Calculated properties

We ran r2SCAN meta-GGA on AgCuCdSiSe$_4$ in Pc, monoclinic and found that its calculated density is 5.45 g cm⁻³, its ΔE vs. competing phases is 5 meV/atom and its crystal binding energy relative to isolated atoms is 3.29 eV atom⁻¹. We ran r2SCAN+rVV10 on tetragonal Hg4TeSeS2 in I-42m and found that its calculated density is 7.79 g cm⁻³, its ΔE vs. competing phases is 46 meV/atom, its crystal binding energy relative to isolated atoms is 1.95 eV atom⁻¹ and its electronic density of states at the Fermi level N(E$_F$) is 0.01 per eV per atom. When Zr$_2$ZnAs in Amm2, orthorhombic is calculated with r2SCAN meta-GGA, the calculated density is 7.20 g cm⁻³, the ΔE vs. competing phases is 56 meV/atom, the crystal binding energy relative to isolated atoms is 4.77 eV atom⁻¹ and the electronic density of states at the Fermi level N(E$_F$) is 0.55 per eV per atom. When In$_3$Te$_2$ in R$\bar{3}$m, rhombohedral is calculated with r2SCAN meta-GGA, the calculated density is 6.44 g cm⁻³, the ΔE vs. competing phases is 39 meV/atom, the crystal binding energy relative to isolated atoms is 2.69 eV atom⁻¹ and the electronic density of states at the Fermi level N(E$_F$) is 0.34 per eV per atom. When FeW$_7$(P$_2$O$_7$)$_8$ in P$\bar{1}$, triclinic is calculated with r2SCAN+U, the calculated density is 4.35 g cm⁻³ and the ΔE vs. competing phases is 3 meV/atom. When Cu$_5$Ge in R32, rhombohedral is calculated with DFT (PBEsol), the calculated density is 9.10 g cm⁻³, the ΔE vs. competing phases is -4 meV/atom and the electronic density of states at the Fermi level N(E$_F$) is 0.30 per eV per atom. We ran r2SCAN+rVV10 on CaZrBi in I4/mmm, tetragonal and found that its calculated density is 6.80 g cm⁻³, its ΔE vs. competing phases is 61 meV/atom, its crystal binding energy relative to isolated atoms is 4.26 eV atom⁻¹ and its electronic density of states at the Fermi level N(E$_F$) is 0.76 per eV per atom. When ZrSnS$_3$ in Pnma, orthorhombic is calculated with r2SCAN meta-GGA, the calculated density is 4.07 g cm⁻³, the ΔE vs. competing phases is -18 meV/atom and the crystal binding energy relative to isolated atoms is 4.85 eV atom⁻¹. In experiments on it, the density is 4.302 g/cm³ (orthorhombic, calculated from X-ray cell). We ran r2SCAN+rVV10 on Y$_2$Ag$_2$Zn in Immm, orthorhombic and found that its calculated density is 6.88 g cm⁻³, its crystal binding energy relative to isolated atoms is 3.61 eV atom⁻¹ and its electronic density of states at the Fermi level N(E$_F$) is 0.619 per eV per atom. When ZrTiTe$_3$ in P2$_1$/m, monoclinic is calculated with r2SCAN+rVV10, the calculated density is 6.48 g cm⁻³, the ΔE vs. competing phases is 17 meV/atom, the crystal binding energy relative to isolated atoms is 4.66 eV atom⁻¹ and the electronic density of states at the Fermi level N(E$_F$) is 0.46 per eV per atom. When Ta$_5$Re$_3$ in P4/mmm, tetragonal is calculated with r2SCAN+rVV10, the calculated density is 18.43 g cm⁻³, the ΔE vs. competing phases is 0 meV/atom, the crystal binding energy relative to isolated atoms is 8.65 eV atom⁻¹ and the electronic density of states at the Fermi level N(E$_F$) is 0.27 per eV per atom. We ran r2SCAN+rVV10 on BaGa2Te2Se2 in Cccm and found that its calculated density is 5.08 g cm⁻³, its ΔE vs. competing phases is 19 meV/atom and its crystal binding energy relative to isolated atoms is 3.74 eV atom⁻¹.